Simulation summary

HSE06 on r²SCAN geometries gives SiGe (space group F-43m) doped with Mn to 1.5×10²¹ cm⁻³ (6.25% substitution of Ge) (chemically ordered alloy, periodic neutral impurities, r2SCAN lattice of the undoped host, spin-orbit coupling neglected) (remark: not checked against measurements) a calculated forbidden energy gap of the dopant-free host of 1.091 eV.

HSE06 on r²SCAN geometries predicts that In2O3 (Ia-3) with Te on 3.12% of the In sites (9.5×10²⁰ cm⁻³) (periodic array of neutral dopants, site beside 6 O, at the undoped r2SCAN lattice, site symmetry 3, no spin-orbit coupling) (remark: not checked against measurements) has a calculated forbidden energy gap of the dopant-free host of 2.587 eV.

LAK on r²SCAN geometries predicts that heavily doped ZnSe (F-43m) with 1.56% substitution of Zn by Li ([Li] = 3.4×10²⁰ cm⁻³) (periodic dopants in the neutral charge state, lattice vectors of the r2SCAN-relaxed undoped host, spin-orbit effects omitted) (remark: not checked against measurements) has a calculated forbidden energy gap of the dopant-free host of 2.322 eV.

LAK on r²SCAN+rVV10 geometries predicts that γ-InSe (R3m) doped with Cl on 3.12% of the Se sites (5.3×10²⁰ cm⁻³) (layered bulk, periodic neutral impurities, site with 3 In neighbors in the layer's upper half (z), cell held at the host r2SCAN+rVV10 lattice, SOC neglected) (remark: not checked against measurements) has a calculated forbidden energy gap of the dopant-free host of 1.150 eV.

LAK on r²SCAN+rVV10 geometries predicts that γ-InSe (R3m) doped with Cd on 3.12% of the In sites (5.3×10²⁰ cm⁻³) (bulk layered host, neutral dopants in periodic supercell geometry at the site neighboring 3 Se and 1 In (bottom half of the layer in z), lattice held at undoped r2SCAN+rVV10 values, site sym. 3m, w/o SOC) (remark: not checked against measurements) has a calculated forbidden energy gap of the dopant-free host of 1.150 eV.

LAK on r²SCAN geometries predicts that BAs (F-43m) with Sn on 3.12% of the B sites (1.1×10²¹ cm⁻³) (periodic array of neutral dopants, at the undoped r2SCAN lattice, no spin-orbit coupling) (remark: not checked against measurements) has a calculated forbidden energy gap of the dopant-free host of 1.714 eV.

TASK on r²SCAN geometries predicts that zinc-blende SiC (3C, F-43m) with 3.12% Tl substitution on the Si sublattice (1.5×10²¹ dopants/cm³) (periodic dopants in the neutral charge state, lattice vectors of the r2SCAN-relaxed undoped host, spin-orbit effects omitted) (remark: not checked against measurements) has a calculated forbidden energy gap of the dopant-free host of 1.990 eV.

TASK on r²SCAN+rVV10 geometries gives hexagonal 2H-MoTe2 (P63/mmc) with Mo sites 4.17% occupied by Zr (5.4×10²⁰ dopants/cm³) (bulk, neutral dopants in a periodic supercell, pristine r2SCAN+rVV10 lattice constants, C2v site symmetry, SOC neglected) (remark: not checked against measurements) a calculated forbidden energy gap of the dopant-free host of 1.085 eV.

TASK on r²SCAN geometries gives heavily doped Ge (Fd-3m) with O substituting for 0.781% of the host atoms (3.4×10²⁰ cm⁻³) (periodic array of neutral dopants, at the undoped r2SCAN lattice, site symmetry mm2, no spin-orbit coupling, conduction band edge taken at L) (remark: not checked against measurements; the band edge that is followed isn't the host's outermost in this method) a calculated forbidden energy gap of the dopant-free host of 0.786 eV.

HSE06 on r²SCAN geometries gives 3C-SiC (F-43m) with Be on 3.12% of the C sites (1.5×10²¹ cm⁻³) (periodic array of neutral dopants, at the undoped r2SCAN lattice, site symmetry -42m, no spin-orbit coupling) (remark: not checked against measurements) a calculated forbidden energy gap of the dopant-free host of 2.223 eV.

r²SCAN gives α-phase Ga2O3 (R-3c) where Si occupies 1.56% of the Ga sites, dopant density 6.5 × 10²⁰ cm⁻³ (periodic dopants in the neutral charge state, lattice vectors of the r2SCAN-relaxed undoped host, spin-orbit effects omitted) (remark: not checked against measurements) a calculated forbidden energy gap of the dopant-free host of 3.513 eV.

LAK on r²SCAN geometries predicts that Si3Ge (P-4m2) with B on 1.04% of the Si sites (3.8×10²⁰ cm⁻³) (ordered alloy, periodic array of neutral dopants, site beside 4 Si, at the undoped r2SCAN lattice, site symmetry -42m, no spin-orbit coupling) (remark: not checked against measurements) has a calculated forbidden energy gap of the dopant-free host of 0.928 eV.

HSE06 on r²SCAN geometries predicts that the P42/mnm phase of SnO2 containing 1.1×10²¹ iodine atoms per cm³ in place of 2.08% of its oxygen atoms (neutral dopants repeated periodically, r2SCAN lattice constants of the undoped host, site symmetry m (Cs), SOC neglected) (remark: not checked against measurements) has a calculated forbidden energy gap of the dopant-free host of 2.828 eV.

LAK on r²SCAN geometries gives Cd-doped GaAlAs2 (P-4m2, 1.4×10²¹ cm⁻³, 12.5% of Al sites substituted) (chemically ordered alloy, periodic neutral impurities, r2SCAN lattice of the undoped host, spin-orbit coupling neglected) (remark: not checked against measurements) a calculated forbidden energy gap of the dopant-free host of 1.808 eV.

HSE06 on r²SCAN geometries gives SiGe (F-43m) with S on 6.25% of the Si sites (1.5×10²¹ cm⁻³) (ordered alloy, periodic array of neutral dopants, at the undoped r2SCAN lattice, site symmetry -43m, no spin-orbit coupling) (remark: not checked against measurements) a calculated forbidden energy gap of the dopant-free host of 1.091 eV.

r²SCAN predicts that 4H-SiC (space group P6₃mc) in which Mg replaces 6.25% of the Si atoms (3.0×10²¹ cm⁻³) (uncharged dopants in a regular array, each on a quasi-cubic site next to 4 carbon atoms, r2SCAN lattice as before doping, 3m symmetry at the dopant, SOC ignored) (remark: not checked against measurements) has a calculated forbidden energy gap of the dopant-free host of 2.605 eV.

r²SCAN predicts that In2O3 (Ia-3) with Br on 4.17% of the O sites (1.9×10²¹ cm⁻³) (periodic array of neutral dopants, at the undoped r2SCAN lattice, no spin-orbit coupling) (remark: not checked against measurements) has a calculated forbidden energy gap of the dopant-free host of 1.647 eV.

TASK on r²SCAN geometries predicts that zinc-blende SiC (3C, F-43m) with 3.12% V substitution on the Si sublattice (1.5×10²¹ dopants/cm³) (neutral dopants in a periodic supercell, lattice constants fixed at the undoped r2SCAN values, -42m site symmetry, without SOC) (remark: not checked against measurements) has a calculated forbidden energy gap of the dopant-free host of 1.990 eV.

HSE06 on r²SCAN geometries gives zinc-blende SiC (3C, F-43m) with 3.12% Mg substitution on the Si sublattice (1.5×10²¹ dopants/cm³) (periodic dopants in the neutral charge state, lattice vectors of the r2SCAN-relaxed undoped host, spin-orbit effects omitted) (remark: not checked against measurements) a calculated forbidden energy gap of the dopant-free host of 2.223 eV.

TASK on r²SCAN geometries predicts that Zn2SnO4 (P4122):Ce_Zn 6.25%, 1.5×10²¹ cm⁻³ (periodic supercell, dopant charge state q = 0, site next to 4 O, undoped r2SCAN cell parameters, site point group 2, SOC not included) (remark: not checked against measurements) has a calculated forbidden energy gap of the dopant-free host of 2.892 eV.

TASK on r²SCAN geometries predicts that Pmc2₁ MgZnO2 with an Ge-for-Zn substitution level of 3.12% (6.6×10²⁰ cm⁻³) (ordered alloy, periodic neutral dopants, undoped r2SCAN lattice, site symmetry m, no SOC) (remark: not checked against measurements) has a calculated forbidden energy gap of the dopant-free host of 3.782 eV.

HSE06 on r²SCAN geometries predicts that C-doped GaAlAs2 (P-4m2, 1.4×10²¹ cm⁻³, 12.5% of Al sites substituted) (chemically ordered alloy, periodic neutral impurities, r2SCAN lattice of the undoped host, spin-orbit coupling neglected) (remark: not checked against measurements) has a calculated forbidden energy gap of the dopant-free host of 1.824 eV and a calculated dopant-induced band-gap change ΔEg between host-derived band edges of -0.113 eV.